DFT results

Within LAK on r²SCAN geometries, an In atom (bonded to 5 O; to 6 O without the defect; 2.14 Å from the defect) at an O vacancy (charge 0; the missing O was bonded to 3 In; nearest metals In at 1.9 Å, In at 2.0 Å, In at 2.1 Å, Zn at 2.9 Å and Ga at 3.4 Å) in a-InGaZnO$_{4}$ cooled at a rate of 3 × 10¹² K/s (remark: such values missed their lab check, which had only other elements; a learned potential made the glass) is found to have a ¹¹⁵In quadrupolar coupling constant C_Q of -201 MHz.